Formula & Symmetry & System & Functional & Remark & Result \\
\hline
(100) LaRuGe₃ surface & I4mm, #107 & 8.8 Å thin film & optB88-vdW & doubtful: it includes the strain energy of another functional's geometry & surface energy per unit area 1.16 J m-2 \\
(100) MgZn₅O₆ surface & C2/m, #12 & 6.4 Å thin film & r2SCAN+D4 & - & surface energy per unit area 1.04 J m-2 \\
(110) FeNiZn₂ surface & P4/mmm, #123 & 3.7 Å thin film & r2SCAN meta-GGA & - & vacuum work function 4.40 eV \\
MgAl₂GeO₆ & C2/c, #15 & Ag substituting for Mg, substitution level 1/4 & r2SCAN meta-GGA & - & total spin magnetic moment of the cell 1 μ_B; largest local spin magnetic moment μ_spin 0.435 μ_B \\
(112̄0) CdAlSbS surface & R3m, #160 & 10.6 Å thin film & HSE06 hybrid DFT & - & calculated Eg^dir 1.840 eV \\
LaY₅As₆ & C2/m, #12 & neutral La antisite on the Y site (site 3 of 3), 36-atom supercell & DFT (PBEsol) & - & DOS within ~0.4 eV of EF 0.130 states/eV per atom \\
Fe2Co3Ga & P-3m1 & (10-10) surface, 3.4 Å film & r2SCAN+rVV10 & - & total magnetic moment per atom 1.86 μB per atom \\
Pd₁₂CuIn₃ & P4/mmm, #123 & Sn substituting for In (site 1 of 2), substitution level 1/6 & DFT (PBEsol) & - & DOS within ~0.4 eV of EF 0.772 states/eV per atom \\
MgLaCoAl₂ & P4/mmm, #123 & - & HSE06 hybrid DFT & - & DOS within ~0.4 eV of EF 0.270 states/eV per atom \\
(101̄0) MgLaAg₂ surface & P6₃/mmc, #194 & 8.3 Å thin film & r2SCAN meta-GGA & - & DOS within ~0.2 eV of EF 0.749 states/eV per atom \\
(100) ScNbCo₂Sb₂ surface & Pmn2₁, #31 & 10.5 Å thin film & HSE06 hybrid DFT & - & valence band maximum below the vacuum level 4.33 eV \\
La₂SeF₂Cl₂ & R3̄m, #166 & nanosheet, 1L & HSE06+D3 & - & electron effective mass 0.50 mₑ \\
(110) La₂ScAg surface & P4mm, #99 & 15.1 Å thin film & HSE06 hybrid DFT & - & vacuum work function 2.93 eV \\
Cs2CuMnCl6 & I4/mmm & - & SevenNet-0 (machine-learned potential) & - & second-order elastic constant C44 9.33 GPa; isotropic Poisson ratio (VRH) 0.264; longitudinal sound velocity vl (polycrystalline) 2.813 km s⁻¹; S-wave velocity of the polycrystalline material 1.594 km s⁻¹; θD^el 172.5 K \\
L12 Pt3Ag & Pm-3m & Li substituting for Pt, 16.7% Li & r2SCAN+D3(BJ) & - & DOS within ~0.4 eV of EF 0.570 states/eV per atom \\
SrMo8C9 & R3m & far pair & r2SCAN-L & doubtful: it includes the strain energy of another functional's geometry & binding energy Eb of the defect pair (negative for attraction) -0.757 eV \\
ZrFeSb & P6₃mc, #186 & - & r2SCAN meta-GGA & - & E_form -0.39 eV/atom \\
(001) CsC₂N₅ surface & C2/c, #15 & 9.0 Å thin film & HSE12 & - & calculated Eg^dir 6.164 eV \\
(112̄0) InGa₃P₃As surface & R3m, #160 & 7.9 Å thin film & DFT (PBEsol) & - & surface energy per unit area 0.66 J m-2 \\
CaY₂Al₉ & R3̄m, #166 & neutral Y antisite on the Ca site, 48-atom supercell & r2SCAN meta-GGA & - & DOS within ~0.4 eV of EF 0.437 states/eV per atom \\
NaScBi₂O₆ & R3, #146 & neutral Sc antisite on the Bi site (site 2 of 2), 30-atom supercell, referenced to the pure elements & r2SCAN+D3(BJ) & - & defect formation energy -6.16 eV \\
La₂ScGe₂ & P4/mbm, #127 & neutral La self-interstitial, 30-atom supercell, referenced to the pure elements & HSE06 hybrid DFT & doubtful: it includes the strain energy of another functional's geometry & defect formation energy 3.99 eV \\
Ca₃Cu & P4/mmm, #123 & Sr substituting for Ca (12-fold site), substitution level 1/24 & HSEsol & - & DOS within ~0.4 eV of EF 0.754 states/eV per atom \\
In2Ga2BAs5 & I-4m2 & (100) surface, 7.9 Å film & HSE06 hybrid DFT & doubtful: it includes the strain energy of another functional's geometry & surface energy per unit area 0.51 J m-2 \\